Formula, Symmetry, Method, Computed energy gap [eV], experimental value
orthorhombic In5P3S3, #25, hybrid DFT (HSE06), 1.7, -
Mg2OS, Pmmn, DD-r2SCANH, 5.4, -
SrCaSi, Pnma, hybrid DFT (HSE06), 0.8, -
orthorhombic Ga2Se2S, #44, hybrid DFT (HSE06), 2.2, -
monoclinic AlTi2O5, #12, hybrid DFT (HSE06), 0.0, -
chalcopyrite MgGeAs2, -, r2SCANh, 1.7, -
monoclinic BaBi2O4, #12, r2SCAN+rVV10, 3.0, -
C1b MnAuSn, -, DFT (r2SCAN), 0.0, -
rhombohedral Ba3ZnO4, #167, hybrid DFT (HSE06), 3.5, -
orthorhombic Cs3AuSn4, #59, hybrid DFT (HSE06), 1.1, -
monoclinic K2TlGdI6, #5, hybrid DFT (HSE06), 3.9, -
monoclinic CsAsCl4, #14, hybrid DFT (HSE06), 4.5, -
trigonal Ga2As2Te5, #164, r2SCAN+rVV10, 0.0, -
2H-CuScO2, -, DFT (r2SCAN), 2.6, CuScO2 (phase not stated): optical gap = 3.3 eV
wurtzite-stannite Cu2CdSiSe4, -, r2SCANh, 1.5, -
trigonal Bi4CdTe7, #164, HSE06+D3, 0.6, -